Compound & Space group & Case & Method & Remark & Result & lab value \\
\hline
tetragonal AlCu$_2$Ta & P4mm & (110) slab, film 8.0 angstroms in thickness & r2SCAN meta-GGA & - & mean nearest-neighbor separation 2.524 angstrom; separation of the film's two opposite outermost atomic planes 6.172 angstrom; shortest interatomic distance d$_{min}$ 2.446 angstrom & - \\
orthorhombic TaTe$_5$ & Cmcm & neutral Te vacancy (V$_{\mathrm{Te}}$) (6-fold site), periodic cell with 36 atoms & r2SCAN+SOC & - & mean density of states in a window of roughly ±0.4 eV centred on E$_F$ 0.405 states/eV per atom & - \\
rhombohedral CrLaAs$_2$ & R$\bar{3}$m & (11$\bar{2}$0) slab, film 6.0 angstroms in thickness & HSE06 hybrid DFT & - & mean density of states in a window of roughly ±0.2 eV centred on E$_F$ 0.236 states/eV per atom; spin polarisation near the Fermi level 37.15 %; largest local spin magnetic moment μ$_{spin}$ 3.641 μB & - \\
tetragonal TiRb$_2$Cl$_4$Br$_2$ & I4/mmm & - & r2SCAN meta-GGA & doubtful & reciprocal of the direction-averaged inverse hole effective mass 1.373 m_e & - \\
trigonal Pt$_2$Sn$_2$TaSe$_{10}$ & P$\bar{3}$m1 & neutral Ta on the Sn site (Ta$_{\mathrm{Sn}}$), periodic cell with 45 atoms & HSE06+D3(BJ) & - & mean density of states in a window of roughly ±0.4 eV centred on E$_F$ 0.177 states/eV per atom & - \\
ScSH & P-6m2 & (11-20) surface, 3.5 Å film & r2SCAN meta-GGA & - & valence band maximum below the vacuum level 6.4 eV & - \\
tetragonal HgCdS$_2$ & I$\bar{4}$2d & (110) slab, film 8.3 angstroms in thickness & r2SCAN+SOC & - & conduction band minimum below the vacuum level 4.5 eV & - \\
chalcopyrite GaAgSe$_2$ & I$\bar{4}$2d & Ru replacing Ga (Ru$_{\mathrm{Ga}}$), site fraction 1/10 & r2SCAN+D3(BJ)-ATM & - & substitutional energy 2.8 eV & - \\
tetragonal In$_4$La$_5$Sr & P4/mmm & (110) slab, film 11.0 angstroms in thickness & HSE06 hybrid DFT & - & mean density of states in a window of roughly ±0.2 eV centred on E$_F$ 0.824 states/eV per atom & - \\
cubic CoIrZrMg & F$\bar{4}$3m & Ni replacing Co (Ni$_{\mathrm{Co}}$), site fraction 1/8 & DFT-LDA & - & mean density of states in a window of roughly ±0.4 eV centred on E$_F$ 0.518 states/eV per atom; largest local spin magnetic moment μ$_{spin}$ 0.001 μB & - \\
Ga$_2$Sc$_4$O & - & (100) thin film, film thickness ~8 Å, plane indexed on the ordered lattice & HSE06 hybrid DFT & - & WF 3.0 eV & - \\
tetragonal AmOCl & P4/nmm & - & DFT (PBEsol) & - & a-axis length 3.946 angstrom; c 6.681 angstrom & a = 4, c = 6.78 Å (tetragonal) \\
Sc3Pd2Cu & P4/mmm & - & r2SCAN meta-GGA & - & a-axis length 3.283 angstrom; c 9.831 angstrom; mass density 6.446 g/cc; mean nearest-neighbor separation 2.833 angstrom; mean bond length at the Cu site for 8-fold coordination 2.826 angstrom & - \\
B2 AlOs & - & (110) slab, film 8.5 angstroms in thickness & DFT-LDA & - & WF 5.1 eV & - \\
monoclinic Cd$_5$S$_3$Se$_2$ & Cm & (010) slab, film 4.2 angstroms in thickness & HSE06@PBE & - & computed bandgap energy 2.9 eV & - \\
AlInSrTe$_4$ & - & (100) thin film, film thickness ~12 Å, plane indexed on the ordered lattice & DFT-LDA & - & computed bandgap energy 1.0 eV & - \\
orthorhombic ZnTeMoO$_6$ & P2$_1$2$_1$2 & freestanding sheet, 1 monolayer & HSE06+D3 & - & computed smallest valence-to-conduction band gap at the same k-point 4.536 eV & - \\
trigonal Zn$_2$CdMgSe$_4$ & P3m1 & Bi replacing Zn (Bi$_{\mathrm{Zn}}$) (site 1 of 2), site fraction 1/8 & DFT (PBEsol) & doubtful: the moment doesn't fit the electron count, so bands are partly filled on this k-mesh & total spin moment m$_s$ of the cell 0.667 μB; largest local spin magnetic moment μ$_{spin}$ 0.183 μB & - \\
orthorhombic NbMo$_2$TiS$_8$ & Imm2 & neutral Mo vacancy (V$_{\mathrm{Mo}}$), vs. pure elements, 24 atoms/cell & rVV10 & doubtful: the cell, or its vacuum, may be too small for this result & ΔE$_f$ 5.5 eV & - \\
tetragonal PtRh$_4$ & I4/m & (110) slab, film 8.5 angstroms in thickness & DFT (PBEsol) & - & WF 4.8 eV & - \\
tetragonal Ba$_3$SiO$_5$ & I4/mcm & - & DSH & - & computed largest gap near E$_F$ 6.503 eV; computed E$_{gap}$ (HOMO-LUMO) 6.503 eV & - \\
Sr2MgIr4Sb3 & C222 & Pd substituting for Ir (site 1 of 3), 1 in 12 & HSE06 hybrid DFT & - & substitutional energy -0.5 eV & - \\
monoclinic CuRuY & C2/m & Ti replacing Y (Ti$_{\mathrm{Y}}$), site fraction 1/12 & r2SCAN meta-GGA & - & mean density of states in a window of roughly ±0.4 eV centred on E$_F$ 0.660 states/eV per atom & - \\
orthorhombic PdSr$_2$O$_4$ & Pbam & Cl replacing O (Cl$_{\mathrm{O}}$) (next to 1 Pd), site fraction 1/16 & r2SCAN+rVV10 & - & total spin moment m$_s$ of the cell 0.999 μB; largest local spin magnetic moment μ$_{spin}$ 0.497 μB & - \\